First-principles data

1. BaSr3Cu2As2O2 (Pm): HSE bulk modulus B_0 57 GPa
2. Hf4GeSi (I422): PET-OMat-S (machine-learned potential) bulk modulus B_0 133 GPa
3. Y4CTe2 (C2/m): GGA-PBEsol bulk modulus B_0 70 GPa
4. RbAgHgSe2 (I-4m2): HSE bulk modulus B_0 24 GPa
5. TiCuSb (I4/mmm): PET-OMAD-S (machine-learned potential) bulk modulus B_0 115 GPa
6. Mn6Co5Ni (Immm): SevenNet-0 (machine-learned potential) bulk modulus B_0 106 GPa
7. ScPt2Zn2Ga2 (R-3m): PET-MAD-S 1.6 (machine-learned potential) bulk modulus B_0 113 GPa
8. Rb2PdH2 (I4/mmm): PET-OMat-S (machine-learned potential) bulk modulus B_0 14 GPa
9. Ti2TaNbAl12 (P4/mmm): PET-OMat-S (machine-learned potential) bulk modulus B_0 113 GPa
10. SrCaNF (R3m): GGA-PBEsol bulk modulus B_0 65 GPa
11. Cu6Ag4ZnCd (Amm2): MACE-MPA-0 (machine-learned potential) bulk modulus B_0 99 GPa
12. ZnAl2SiAs4 (I-42m): SevenNet-0+D3(BJ) (machine-learned potential) bulk modulus B_0 70 GPa